Simulation summary

Calculations on neutral antisite tantalum on the hafnium sublattice (Ta_Hf) (site 1 of 3) in Hf5TaRu6 (space group No. 71) (24-atom cell) with DFT-r2SCAN yield a density of states within about 0.4 eV of the Fermi level of 0.570 states/eV per atom.
Calculations on Sb substituting for Ti (site 2 of 4) in HfTi4S4Se6 (space group P3m1) (25% Sb) with r2SCAN+D3(BJ) yield a density of states within about 0.4 eV of the Fermi level of 0.341 states/eV per atom.